{"compound": "V_Ga near the HfO2/(0001)-oriented GaN interface", "system": "GaN side of interface 1, the Ga-face (0001) of GaN facing HfO2, 3.5 Å in, 4 N neighbours", "method": "DFT (r2SCAN)", "remark": "one site in one model; one charge is only metastable; the defect moves or rebonds away from this site; includes a wider rearrangement of the stack; not converged with the cell's size; an unsure charge correction; the same calculation in HSE06 missed its lab check", "thermodynamic charge-state transition energy (+4/+3) from the valence band top of GaN [eV]": -0.23}
{"compound": "zinc-blende SiGe", "space_group": "F-43m, no. 216", "system": "complex of a germanium vacancy defect and a gallium dopant on a silicon site (v_Ge–Ga_Si), ordered alloy, total magnetic moment 0 μB for q = +1 and 1 μB for q = 0", "method": "HISS", "remark": "the same atoms are lower as another defect; the carrier changes its orbital on the way; such barriers missed their lab check, and real ones can be far lower", "hole capture barrier Eb (classical, CCD, initial charge state q = 0) [eV]": 0.00}
{"compound": "free-standing HfO2 slab (parent phase: tetragonal P42/nmc, orientation: (101), cation layers: 6)", "system": "indexed on a 3.6 × 3.6 × 5.2 Å cell, with 2 H2O taken up on each face, doped with 2 La for Hf and 1 O vacancy per 45 Å² cell, dopants in the outermost cation layer at the face with the lower vacuum level before doping", "method": "r2SCAN on r2SCAN+rVV10 geometries", "remark": "the same calculation in r2SCAN+rVV10 missed its lab check; includes the doped film's leaving its phase; includes a lasting rearrangement of the host; the doped film is only metastable with the dopants in the middle", "segregation energy, E(La at site) − E(La at slab centre) [eV per La]": -0.653}
{"compound": "Mn at the Σ3 (112) symmetric tilt boundary with a [1-10] tilt axis in fcc iridium", "system": "taking the place of iridium atoms, 1.38 solute atoms per square nanometre", "method": "r2SCAN + Landauer transport", "remark": "this method missed its lab check on pure metals' clean boundaries; what a magnetic solute adds depends strongly on the functional; may not be converged", "AR_↑ [fΩ m²]": 1.26, "spin-down channel area-specific resistance [fΩ m²]": 1.33}
{"compound": "amorphous In-Zn oxide (In:Zn = 1:5)", "system": "O atom (bonded to 4 Zn; 3.99 Å from the defect) at an O vacancy (charge 0; the missing O was bonded to 1 In and 3 Zn; nearest metals Zn at 1.7 Å, In at 1.8 Å, Zn at 2.1 Å, Zn at 2.2 Å and Zn at 3.2 Å)", "method": "DFT (r2SCAN)", "remark": "such values missed their lab check; a learned potential made the glass; includes a lasting rearrangement of the glass", "C_Q(¹⁷O) [MHz]": 2.45, "EFG asymmetry parameter η": 0.46}
{"compound": "InGaZnO4", "space_group": "P2/m", "system": "Al on Zn's site next to a vacancy of In, with its cations ordered, on the In site with 6 O neighbours at a mean 2.19 Å, net spin 2 μB at charge 0 and 1 μB at charge -1", "method": "hybrid DFT (HSE06)", "remark": "one charge is never the lowest (negative U); the same atoms are lower as another defect; the spin is unsure; such values missed their lab check", "effective vibrational quantum ħΩ at charge 0 along the generalized coordinate Q between charge states 0 and -1 [meV]": 25, "reorganisation energy λ for q = -1, starting at the q = 0 equilibrium geometry [eV]": 1.33, "Huang–Rhys factor for lattice relaxation after the charge-state change 0 → -1, evaluated in charge state -1": 39, "effective vibrational quantum ħΩ at charge -1 along the generalized coordinate Q between charge states 0 and -1 [meV]": 30}
{"compound": "monoclinic ZrO2", "space_group": "P2_1/c, no. 14", "system": "complex of a magnesium dopant on a zirconium site and a carbon dopant on an oxygen site (Mg_Zr–C_O), charge 0, spin 1, on the O site with 3 Zr at a mean 2.09 Å, about C1 symmetry, nucleus: Zr with 6 O at 2.04 to 2.32 Å and 1 C at 2.52 Å, 2.52 Å from the atom with the most spin", "method": "hybrid DFT (HSE06)", "remark": "the sign means little, as η is near 1", "⁹¹Zr quadrupole coupling constant CQ [MHz]": -45.1, "EFG asymmetry parameter η": 0.98}
{"compound": "fourth transition state in the aqueous cleavage of the Si-O bond of SiF3-OSi(OH)3 (a cluster model of SiO2) by acid hydrolysis with H3O⁺", "system": "2 further explicit waters, etchant at 1 mol/L, associative path; at this point: H transfer", "method": "B3LYP-D4/C-PCM", "distance between the central Si and the leaving O [Å]": 1.973, "magnitude of the imaginary vibrational frequency [cm^-1]": 346}
{"compound": "short-circuited TiN(111)/Hf0.5Zr0.5O2(001)/TiN(111) capacitor with a polar Pca2_1 film and Ti-terminated electrodes", "system": "8 cation planes thick, ordered alloy, rock-salt TiN strained to fit the film, abrupt single-domain model, polarization counted from cubic fluorite, with 1/6 O removed for each outermost cation at its top interface", "method": "TASK on r2SCAN+rVV10 geometries", "remark": "not checked against measurements; a band edge is near the Fermi level in r2SCAN+rVV10, so carriers may spill into the film; electrons in the film probably pin an interface's barrier; such voltages were far off in lab checks, mostly with the wrong sign", "built-in voltage Vbi (top minus bottom electron barrier, D = 0) [V]": -0.06}
{"compound": "monoclinic HfO2", "space_group": "P21/c", "system": "Ti on Hf's site next to a vacancy of O, on the O site with 3 Hf neighbours at a mean 2.08 Å, net spin 0 μB at charge +2 and 1 μB at charge +1", "method": "HISS", "remark": "the host also self-traps holes; such values missed their lab check", "spectral width of the emission at T = 0 K (h⁺ capture, initial q = +1) [eV]": 0.60}
{"compound": "Ta-site Zn in amorphous Ta4N5", "system": "arithmetic mean over sites", "method": "RPBE on r2SCAN geometries", "remark": "not checked against measurements; a learned potential made the glass; only 1 site gave a value; sites were chosen for an easy hop of the host's atom", "impurity–vacancy binding energy with a neighboring V_Ta (positive values mean attraction) [eV]": -0.43}
{"compound": "amorphous oxide of In and Ga in the atomic ratio 1:2", "system": "O atom (bonded to 1 In and 2 Ga; 3.10 Å from the defect) (the lower in shift of 2 such) at an O vacancy (charge 0; the missing O was bonded to 2 In and 1 Ga; nearest metals Ga at 1.4 Å, In at 2.1 Å, In at 2.5 Å, Ga at 2.9 Å and Ga at 3.3 Å)", "method": "DFT (r2SCAN)", "remark": "not checked against measurements; a learned potential made the glass; with the core hole its sign may differ", "initial-state ΔBE(O 1s) vs. the O mean in the defect-free film [eV]": -0.46, "O 1s BE shift (initial state only, same atom, defective minus pristine) [eV]": -0.28}